DFT results

Formula & Space group & Case & Method & Remark & Result \\
\hline
SrCaMgS$_3$ & C2/c & on the lattice of SrCaMgSe3 & HSE06 & - & lowest zone-center optical phonon frequency (negative if imaginary) -149.2 1/cm \\
Cs$_3$Ag$_2$I & P4/mmm & - & LDA & doubtful: it relaxed to a cell whose proportions differ from the given one's by over 8% & lowest zone-center optical phonon frequency (negative if imaginary) 23.47 1/cm \\
SrO$_2$ & Cmcm & - & HSE06 & - & lowest zone-center optical phonon frequency (negative if imaginary) 100.7 1/cm \\
In3Ga & Pm-3m & - & PBEsol & - & lowest zone-center optical phonon frequency (negative if imaginary) 53.48 1/cm \\
La$_3$NiAg$_2$ & P4/mmm & on the lattice of Y3NiAg2 & MACE-MPA-0 (machine-learned potential) & - & lowest zone-center optical phonon frequency (negative if imaginary) 33.85 1/cm \\
V2Fe & P-3m1 & at 2.5 GPa & r2SCAN & - & lowest zone-center optical phonon frequency (negative if imaginary) 253.1 1/cm \\
rhombohedral BaBiO$_3$ & - & - & PBEsol & doubtful: the cell's symmetry or starting geometry may have kept it from a lower structure & lowest zone-center optical phonon frequency (negative if imaginary) -36.57 1/cm \\
LaGa$_3$ & Pmmn & - & PBEsol & - & lowest zone-center optical phonon frequency (negative if imaginary) 76.06 1/cm; total EPC strength λ 0.316; mean free path l$_e$ of conduction electrons at 300 K 10.37 nm \\
BaPtBiO$_6$ & P312 & +1% uniaxial strain along [11-20] & PBEsol & - & lowest zone-center optical phonon frequency (negative if imaginary) 88.90 1/cm \\
Na$_2$ZnSiSe$_4$ & I$\bar{4}$2m & - & r2SCAN & - & lowest zone-center optical phonon frequency (negative if imaginary) 61.46 1/cm; one-third of the trace of the high-frequency dielectric tensor 5.420; zero-frequency electronic refractive index (directional average) 2.328; extraordinary minus ordinary refractive index 0.295 \\
NiAgAl$_2$ & Fm$\bar{3}$m & - & HSE12s & - & lowest zone-center optical phonon frequency (negative if imaginary) 109.8 1/cm \\
Cd$_3$ZnSeTe$_3$ & R3m & -2.25% biaxial strain in the (10-10) plane, other dimensions held & HSE06 & - & lowest zone-center optical phonon frequency (negative if imaginary) 22.76 1/cm \\
Li$_3$Y$_6$Al$_2$In & Immm & - & PBEsol & - & lowest zone-center optical phonon frequency (negative if imaginary) 55.45 1/cm \\
ordered Mg$_{0.75}$Cd$_{0.25}$Te & P$\bar{4}$3m & -0.5% uniaxial strain along [111] & r2SCAN & - & lowest zone-center optical phonon frequency (negative if imaginary) 45.89 1/cm; directionally averaged lattice thermal conductivity κ$_L$ at 300 K 7.448 W/m-K; κ$_L$ (⊥ c, 300 K) 7.456 W/m-K; lattice contribution to the c-axis thermal conductivity at 300 K 7.432 W/m-K; isotropic average of the lattice thermal conductivity tensor at 300 K in the absence of isotopic disorder 7.670 W/m-K \\
InS & R$\bar{3}$m & -1% biaxial strain in the (0001) plane & rev-vdW-DF2 & - & lowest zone-center optical phonon frequency (negative if imaginary) 45.59 1/cm \\
RaSrMgMoO$_6$ & F$\bar{4}$3m & - & PBEsol & - & lowest zone-center optical phonon frequency (negative if imaginary) -37.24 1/cm; one-third of the trace of the high-frequency dielectric tensor 4.931; zero-frequency electronic refractive index (directional average) 2.220; extraordinary minus ordinary refractive index 0.000 \\
ThTeF$_2$ & Pmmn & - & r2SCAN & - & lowest zone-center optical phonon frequency (negative if imaginary) 65.49 1/cm \\
tungstenite (WS$_2$) & P6$_3$/mmc & +4.5% shear strain between [0001] and [1-100] & rev-vdW-DF2 & - & lowest zone-center optical phonon frequency (negative if imaginary) 20.36 1/cm \\
Bi$_2$Sb$_2$S$_3$Se$_3$ & R3m & - & HSE06+D3(BJ) & - & lowest zone-center optical phonon frequency (negative if imaginary) 20.37 1/cm \\
SrCaO4 & C2 & +1.5% biaxial strain in the (001) plane & r2SCAN & - & lowest zone-center optical phonon frequency (negative if imaginary) 131.0 1/cm; directionally averaged lattice thermal conductivity κ$_L$ at 300 K 5.558 W/m-K; isotropic average of the lattice thermal conductivity tensor at 300 K in the absence of isotopic disorder 5.579 W/m-K \\
BaSrCa2P2O & I4mm & - & MACE-MPA-0 (machine-learned potential) & - & lowest zone-center optical phonon frequency (negative if imaginary) 75.88 1/cm \\
RhAlBr$_6$ & C2 & on the lattice of RhAlCl6 & SevenNet-0+D3(BJ) (machine-learned potential) & - & lowest zone-center optical phonon frequency (negative if imaginary) 65.36 1/cm \\
In6AsPS4 & C2/m & - & r2SCAN & - & lowest zone-center optical phonon frequency (negative if imaginary) 59.06 1/cm \\
K$_2$NaTaO$_8$ & I$\bar{4}$2m & - & MACE-MPA-0+D3(BJ) (machine-learned potential) & doubtful: it relaxed to a cell whose proportions differ from the given one's by over 8% & lowest zone-center optical phonon frequency (negative if imaginary) 66.78 1/cm \\